isolated V adatom on Cu(111); transition-state theory on RPBE with r²SCAN+rVV10's prefactor (remark: the same calculation in r2SCAN+rVV10 missed its lab check on barriers; only a scale, as the barrier is under 3 kT); site-to-site jump frequency per path along the easiest direction at 25 °C: 6.5e+11 s⁻¹; site-to-site jump frequency per path along the easiest direction at 100 °C: 8e+11 s⁻¹; site-to-site jump frequency per path along the easiest direction at 250 °C: 1e+12 s⁻¹; site-to-site jump frequency per path along the easiest direction at 400 °C: 1.1e+12 s⁻¹